DFT results

* LiMoSe2 (P-1): r2SCAN+rVV10 ρ_calc 6.15 g/cm3, energy relative to competing phases 92 meV per atom, cohesive energy E_c 4.13 eV per atom
* germanium telluride (GeTe) (Pnma), (001)-oriented surface: r2SCAN+rVV10 γ_surf 0.3 J/m^2
* zinc-blende Ge0.5Si0.5(110) surface: DFT (r2SCAN) γ_surf 1.4 J/m^2
* Cu15ZnB16PSe31 (P1): r2SCANh heat of formation -0.2 eV per atom
* Na3AlTe3 (C2/m): r2SCAN+rVV10 ρ_calc 3.40 g/cm3, cohesive energy E_c 3.03 eV per atom
* Hg34Cd2O35(O3) (C2): hybrid DFT (HSE06) heat of formation -0.3 eV per atom
* Heusler Ru2TiAl: DFT (r2SCAN) cell volume per atom 14 Å3/atom
* Hf16AgC12S8 (P-3m1): DFT (r2SCAN) net magnetization 0.0 μ_B/atom